First-principles data

Cr₆O (P-31m)
functional: r²SCAN-L
density of states within about 0.2 eV of the Fermi level: 1.120 states/eV per atom

A15 V₃Pb (Pm-3n)
functional: HSE06
density of states within about 0.2 eV of the Fermi level: 0.701 states/eV per atom

Sc₃PS₂ (Immm)
functional: r²SCAN
density of states within about 0.2 eV of the Fermi level: 0.421 states/eV per atom
shear modulus (Hill average): 66.91 GPa
Young's modulus (Hill average): 164.9 GPa
Poisson's ratio (Hill average): 0.232
longitudinal speed of sound in a polycrystal: 7.385 km/s
transverse speed of sound in a polycrystal: 4.361 km/s

V2CPb (P63/mmc), on the lattice of V2CSn
functional: r²SCAN
density of states within about 0.2 eV of the Fermi level: 0.591 states/eV per atom

MgCuZn₂Se₄ (I-42m), at the lattice parameters of MgAgZn₂Se₄
functional: r²SCAN+SOC
density of states within about 0.2 eV of the Fermi level: 0.656 states/eV per atom

Au4Al3 (I4/mmm)
functional: TASK
density of states within about 0.2 eV of the Fermi level: 0.126 states/eV per atom

Cu₂HfP₂ (P-3m1), at 4 gigapascals
functional: r²SCAN-L
density of states within about 0.2 eV of the Fermi level: 0.107 states/eV per atom

HfCoNiSi₃ (R3m), ε_biax = +0.5% in the (0001) plane
functional: TM
density of states within about 0.2 eV of the Fermi level: 0.351 states/eV per atom
energy relative to the unstrained cell: 0.550 meV/atom
mean in-plane stress, positive in tension: 1.336 GPa

Si₂Ge₃C (Imm2), ε_biax = +1% in the (001) plane
functional: LDA
density of states within about 0.2 eV of the Fermi level: 0.042 states/eV per atom

FrLiCuPo₂ (I-4m2)
functional: PBEsol
density of states within about 0.2 eV of the Fermi level: 0.438 states/eV per atom
shear modulus (Hill average): 9.88 GPa
Young's modulus (Hill average): 25.98 GPa
elastic constant C11: 29.33 GPa
elastic constant C12: 19.36 GPa
elastic constant C13: 20.56 GPa

InAuNiSn (P3m1), +1.5% (11-20) biaxial strain, out-of-plane dimension fixed
functional: PBEsol
density of states within about 0.2 eV of the Fermi level: 0.532 states/eV per atom
mean Fermi velocity: 7.280 10⁵ m/s
Drude plasma energy (mean over directions): 6.796 eV
resistivity times mean free path, ρλ (mean over directions): 9.171 10⁻¹⁶ Ω m²
mean in-plane stress, positive in tension: 3.416 GPa

Hf2CrRh (P4/mmm)
functional: MGGAC
density of states within about 0.2 eV of the Fermi level: 0.531 states/eV per atom
mean Fermi velocity: 3.714 10⁵ m/s
spin polarisation near the Fermi level: -48.81 %
largest spin moment on one atom: 1.823 μB

SrNi2Si2 (I4/mmm), -3.6% biaxial strain in the (001) plane
functional: LDA (VWN)
density of states within about 0.2 eV of the Fermi level: 0.580 states/eV per atom

Zr₂VAlN₂ (Imm2), at the lattice parameters of Ti₂VAlN₂
functional: r²SCAN+SOC
remark: doubtful: the average over energy may be far from the value at the Fermi level itself, and can even change the other way
density of states within about 0.2 eV of the Fermi level: 0.559 states/eV per atom

IrPdO₄ (Cmmm), ε_biax = +0.75% in the (001) plane
functional: r²SCAN
density of states within about 0.2 eV of the Fermi level: 0.322 states/eV per atom
spin polarisation near the Fermi level: 1.46 %
largest spin moment on one atom: 0.505 μB
energy relative to the unstrained cell: 1.360 meV/atom
mean in-plane stress, positive in tension: 2.626 GPa

ordered In₀.₅Al₁.₅NAs (P3m1), at 5 gigapascals
functional: rev-vdW-DF2
density of states within about 0.2 eV of the Fermi level: 0.085 states/eV per atom

Ru₂CuAl (Pmmm), at the lattice parameters of Pt₂CuAl
functional: r²SCAN
density of states within about 0.2 eV of the Fermi level: 1.387 states/eV per atom
mean Fermi velocity: 3.045 10⁵ m/s
Drude plasma energy (mean over directions): 6.011 eV
resistivity times mean free path, ρλ (mean over directions): 5.504 10⁻¹⁶ Ω m²

LaCu₂SnGe (I4mm)
functional: LDA
density of states within about 0.2 eV of the Fermi level: 0.286 states/eV per atom

Sc₄SiSe₃ (I4/mmm)
functional: r²SCAN-L
density of states within about 0.2 eV of the Fermi level: 0.435 states/eV per atom

TiWSi₂ (Pmn2₁)
functional: LDA
remark: doubtful: the average over energy may be far from the value at the Fermi level itself, and can even change the other way
density of states within about 0.2 eV of the Fermi level: 0.477 states/eV per atom

half-Heusler LiAlGe, at the lattice parameters of LiAlSi
functional: LDA
density of states within about 0.2 eV of the Fermi level: 0.032 states/eV per atom

ordered BaFeRhSb₀.₅As₁.₅ (C2)
functional: r²SCAN
density of states within about 0.2 eV of the Fermi level: 0.492 states/eV per atom

Y3LiCu2 (P4/mmm), on the lattice of Y3PdCu2
functional: r²SCAN
density of states within about 0.2 eV of the Fermi level: 0.618 states/eV per atom
Drude plasma energy (mean over directions): 4.467 eV
Drude plasma energy (in the basal plane): 4.773 eV
Drude plasma energy (along c): 3.782 eV
resistivity times mean free path, ρλ (mean over directions): 12.83 10⁻¹⁶ Ω m²
resistivity times mean free path, ρλ (in the basal plane): 11.39 10⁻¹⁶ Ω m²

PtRu₃ (Pm-3m)
functional: PBEsol
density of states within about 0.2 eV of the Fermi level: 0.992 states/eV per atom
mean Fermi velocity: 6.145 10⁵ m/s
Drude plasma energy (mean over directions): 8.916 eV
resistivity times mean free path, ρλ (mean over directions): 4.068 10⁻¹⁶ Ω m²